DFT results

At the r2SCAN level, Si at the Mo(110)/Ti(0001) coincidence interface (minimum-energy site, one solute / 1.05 nm², 15:14 surface supercell match, θ = 0.4°, Ti strains 1.4% and -0.6%) (remark: an idealized interface, with no sites tried inside the Ti; the partner has distorted) shows a shortest Si-Ti distance from the solute of 2.54 Å, a shortest Si-Mo distance from the solute of 2.59 Å and a Voronoi volume of the Si solute of 14.9 Å³.